Computed values

O vacancy with one extra H atom near the interface between (001)-oriented bixbyite In2O3 and an amorphous Al2O3 overlayer, 4.7 Å deep in bixbyite-phase In2O3, relative to interface 1; r²SCAN (remark: one site in one model; not checked against measurements); binding energy (positive if bound) relative to interstitial H 7.3 Å into the bixbyite In2O3 (Fermi level at the CBM of bixbyite In2O3): 0.24 eV